At the GGA-PBEsol level, As5GaIn6Sb2 (No. 160) shows an elastic stiffness constant C44 of 22.40 GPa, a VRH Poisson's ratio of 0.293, an estimated Vickers hardness (empirical correlation) of 3.812 GPa, a polycrystalline longitudinal elastic wave velocity vl of 3.921 km s⁻¹, a polycrystalline transverse sound velocity of 2.122 km s⁻¹ and a Debye temperature (elastic) of 229.2 K. According to HSE, BaHf3O9Sr2 (No. 123) has an a-axis lattice constant of 4.138 Å, a unit-cell edge length c of 12.41 Å, a density ρ of 7.752 g cm⁻³ and an avg. NN distance rNN of 2.232 Å.